First-principles data

Ba6PN2 (C2/m), (010) facet, thickness t = 4.1 Å / DFT (r2SCAN) / E_vac − EF: 1.84 eV
Hf4AlC2Se (P-6m2), (11-20) facet, thickness t = 8.3 Å / DFT (r2SCAN) / surface energy γ: 2.21 J m⁻²
Hf5Rh4Cu (P4/mmm), (110) facet, thickness t = 6.9 Å / DFT-PBEsol / density of electronic states g(E) within roughly 0.2 eV on either side of the Fermi level: 0.645 states/eV per atom
Zr3Fe (P4/mmm), (110) facet, thickness t = 4.5 Å / DFT (r2SCAN) (remark: doubtful) / net magnetic moment μ: 0.05 μB/atom
YLuSc2O6 (R3), neutral Lu vacancy, 40-atom cell / DD-PBE0 / calculated largest energy gap near the Fermi level: 4.050 eV / calculated energy separation between the highest filled and lowest empty states: 2.552 eV / total spin magnetic moment of the cell: 3 μ_B / highest spin magnetic moment among all atomic sites: 0.741 μ_B
Nb6InS8 (P3) / hybrid DFT (HSE06) / compression modulus: 103 GPa
Y3Pt (Pnma), (100) facet, thickness t = 7.0 Å / SOGGA / E_vac − EF: 2.46 eV
ScAg3P2O8 (C2/m) / WC (remark: doubtful: it includes the strain energy of another functional's geometry) / E_f: -1.84 eV/atom
In2Ga2PSb3 (P3m1), (11-20) facet, thickness t = 6.5 Å / DFT (r2SCAN) / CBM depth below vacuum: 4.33 eV
SrAgCuSi2 (I-4m2) / DFT (r2SCAN) / density of electronic states g(E) within roughly 0.4 eV on either side of the Fermi level: 0.308 states/eV per atom
Y3Pt2Si3 (Cmcm), As substituting for Si (9-fold site), 1 in 18 / SOGGA11 / density of electronic states g(E) within roughly 0.4 eV on either side of the Fermi level: 0.368 states/eV per atom
MgAl2GeN4 (Amm2) / DFT-PBEsol / volume per atom: 11.2 Å3/atom
Co2Ni3 (I4/mmm), (110) facet, thickness t = 3.4 Å / HSEsol (remark: doubtful: the run may have ended in a false, metastable or unconverged electronic or spin state) / E_vac − EF: 4.67 eV
Na2H2Ni3P2O10 (P-1), As replacing O (AsO) (site 3 of 4), 1 of 20 replaced / DFT (r2SCAN) / cell parameter a: 5.114 Å / cell parameter along the b axis: 5.641 Å / cell parameter along the c axis: 7.672 Å / mean separation between the doped site and its nearest neighbour (NN): 2.234 Å / relative variation of the volume per atom: 4.672 %
La2ZrRh4Sb3 (P-4m2), neutral antisite Zr on the Rh sublattice (ZrRh) (site 3 of 3), 30 atoms per supercell / DFT (r2SCAN) / density of electronic states g(E) within roughly 0.4 eV on either side of the Fermi level: 0.735 states/eV per atom
CaMgAl (C2/m), neutral Al monovacancy (VAl), 36 atoms per supercell / HSE12s / density of electronic states g(E) within roughly 0.4 eV on either side of the Fermi level: 0.463 states/eV per atom